Simulation summary

| compound | symmetry | system | experiment | functional | remark | result |
|---|---|---|---|---|---|---|
| TaAl | I4_1/amd | - | TaAl (phase not stated): band gap = 0 eV (metallic, no gap) | PBEsol | - | calculated band gap 0.00 eV |
| Ca2PdCuP2 | P-6m2 | - | - | mBEEF | - | density of states within about 0.4 eV of the Fermi energy 0.293 states/eV per atom |
| nickel(II) pyrovanadate | C2/m | chlorine on the oxygen site (2-fold site), 1 in 21 | - | r²SCAN+rVV10 | - | total magnetization of the cell 13 μB; maximum local spin moment 1.671 μB |
| MnAu3(0001) surface | P6_3/mmc | 4.7 Å film | - | PBEsol | not the ground state | ⟨d_NN⟩ 2.744 Å; separation of the film's two opposite outermost atomic planes 2.620 Å; shortest interatomic contact 2.744 Å |
| SrBi2HfS4O2 | P1 | - | - | r²SCANh | - | calculated band gap 2.60 eV |
| InGa3N2As2 | R3m | (11-20) surface, 3.6 Å film | - | PBEsol | - | surface energy 0.10 J/m² |
| lithium metagallate(1 1 0) surface | I-42d | 9.5 Å film | - | HISS | - | electron affinity χ 2.69 eV |
| RuIr3 | R-3m | (11-20) surface, 6.7 Å film | - | PBEsol | - | vacuum work function 4.69 eV |
| CdHg3Se2S2 | Cmm2 | - | - | r2SCAN | - | mean atomic volume 27.7 A^3/atom |
| Ru4FeGa5 | P4/mmm | - | - | HSE06 | - | magnetic moment 0.28 μ_B/atom |
| Zr2TiSe6 | P-31m | nanosheet, 1 layer | - | rev-vdW-DF2 | doubtful: it includes the strain energy of another functional's geometry | formation energy from the elements -1.19 eV atom⁻¹ |
| Ca2Zn2Bi3 | P-1 | - | - | r²SCAN+SOC | - | density of states within about 0.4 eV of the Fermi energy 0.167 states/eV per atom |